PBE0-D3(BJ)//ωB97X-D3(BJ) run on the gas-phase reaction MoOF4 + SiCl(OSiH3)3 → Mo(OSi(OSiH3)3)ClF4, second reactant: a molecular model of a chloride; surface modeled: silica (remark: not checked against measurements) finished: ΔH_rxn at 298 K = 5.9 kJ mol⁻¹
harmonic transition-state theory on rev-vdW-DF2 run on dissociation of adsorbed BN into adsorbed B and N on Si-terminated NiSi2(111) (remark: this method missed its lab check on barriers; the surface itself rearranges) finished: log10 k_fwd (s⁻¹) at 200 °C = -11.0, log10 k_fwd (s⁻¹) at 300 °C = -6.9, log10 k_fwd (s⁻¹) at 400 °C = -4.0
HSE06 on r²SCAN geometries run on amorphous oxide with a metal composition of In:Ga:Zn = 2:2:1, O atom (bonded to 1 In, 1 Ga and 1 Zn; 3.41 Å from the defect) at interstitial H (charge +1; as a hydroxyl; nearest metals Ga at 2.2 Å, Ga at 2.5 Å, Ga at 2.7 Å, In at 2.8 Å and Ga at 3.3 Å) (remark: such values missed their lab check; a learned potential made the glass) finished: ¹⁷O C_Q = 5.29 MHz
r²SCAN+rVV10//rev-vdW-DF2 run on transfer of C2H5 from adsorbed W(C2H5) to the W(110) surface, leaving a W adatom (remark: this method puts whole depositions too far uphill) finished: ΔE_rxn (species adsorbed separately) = -0.37 eV
rev-vdW-DF2 run on surface reaction N2_ads → 2 N_ads at the Al/Ir-terminated (110) surface of IrAl (remark: this method missed its lab check; a much lower path may exist) finished: forward activation barrier from the adsorbed reactant = 2.89 eV, saddle-point energy with respect to the gaseous reactant = 2.30 eV
r²SCAN ΔSCF on r²SCAN+rVV10 geometries run on a-HfO2 (6.7 OH/nm²), surface Hf atom (bonded to 6 O, and to O of the adsorbate; 3.2 Å below the adsorbate-free surface's top heavy atom) beside intact adsorbed EtCOOH, adsorbed at a surface density of 0.84 × 10¹⁴ per cm² (remark: its lab check passed, but had no case like this; one small patch, and a learned potential made the glass; less sure for a transition metal in a compound) finished: Hf 4f7/2 CLS relative to the substrate component = 0.39 eV, Hf 4f7/2 CLS in the initial-state approximation, relative to the substrate peak = 0.29 eV, Hf 4f7/2 XPS shift due to final-state effects, measured from the substrate's own peak = 0.10 eV
r²SCAN ΔSCF on r²SCAN+rVV10 geometries run on F/a-Al2O3 at 7.2 F atoms nm⁻², surface Al atom (bonded to 4 O and 2 F; 2.7 Å below the surface's top heavy atom) (remark: its lab check passed, but had no case like this; one small patch, and a learned potential made the glass; the surface is metastable, as it has a lower form) finished: Al 2p3/2 CLS relative to the substrate component = 0.79 eV, Al 2p3/2 CLS in the initial-state approximation, relative to the substrate peak = 0.60 eV, Al 2p3/2 XPS shift due to final-state effects, measured from the substrate's own peak = 0.19 eV
B3LYP-D4/C-PCM run on the third transition state in the aqueous oxidation of the Si-Ge bond of SiH(GeH3)(OH)-GeH3 (a cluster model of SiGe) by H2O2, 3 further explicit waters, etchant at 1 mol/L, multistep oxidation; at this point: Ge-O forms, Si-Ge breaks, O-O breaks and H transfer finished: distance between the central Si and the leaving Ge = 2.527 Å, magnitude of the imaginary wavenumber = 419 cm-1
r²SCAN run on AlRu in Pm-3m, Ir_Al (remark: not checked against measurements; it's magnetic in only some functionals) finished: ΔE_f relative to the most stable Ir site (Ru-rich limit set by E_f = 0 for a native defect) = 1.03 eV, ΔE_f relative to the most stable Ir site (Al-rich limit set by E_f = 0 for a native defect) = 2.93 eV, formation energy relative to the most stable Ir site, at the midpoint of the chemical potential range = 1.98 eV
LAK on r²SCAN geometries run on SnO2:Ge (P42/mnm, 4.17% of the Sn sublattice, [Ge] = 1.1×10²¹ cm⁻³), neutral dopants in a periodic supercell, undoped r2SCAN lattice parameters, without SOC (remark: not checked against measurements) finished: number of free charge carriers in the host bands per impurity atom = 0.00
optB88-vdW//r²SCAN+rVV10 run on a-Si3N4 slab terminated by NH2 (4.3 nm⁻²) and NH (4.3 nm⁻²), reaction N-H* + MoO2Br2 → N-MoO2Br* + HBr at a full inhibitor layer of acetylacetone (enol) (bound by Hacac + NH2* → C5H7O2* + NH3; 3.4 per nm²), 1.16 nm² of surface per supercell (remark: not checked against measurements; a higher saddle may lie on the way; an unconfirmed saddle; its edge-sharing tetrahedra may be unusually reactive; one patch of a glass that a learned potential made; the slab has a lower form) finished: transition-state level, with the zero of energy at the separated reactants = 1.42 eV, E_TS − E_IS, with the adsorbed state as initial state (IS) = 2.41 eV, shift of the transition-state energy by the inhibitor, inhibited less uninhibited surface, each at its best site = 2.32 eV
optB88-vdW//rev-vdW-DF2 run on Co(CH2CHCH2)(CO)* → Co(CO)* + CH2CHCH2* on Al/Co-terminated CoAl(110) (remark: the same calculation in rev-vdW-DF2 missed its lab check; a structure isn't fully relaxed) finished: forward activation barrier from the adsorbed reactant = 0.75 eV